Simulation summary

Cl-for-O substitution in amorphous In-Zn oxide with 5 In to every 1 Zn, at an O site originally bonded to Zn at 1.93 Å, In at 2.10 Å, In at 2.14 Å by hybrid DFT (HSE06) (remark: a learned potential made the glass; not checked against measurements; one site in one model) -> ΔE_rxn of O vacancy filling (½Cl2 reference, charge 0 → +1, E_F = E_C, negative when favored) -2.85 eV, ΔE_rxn of O vacancy filling (½Cl2 reference, charge +2 → +1, E_F = E_C, negative when favored) -1.40 eV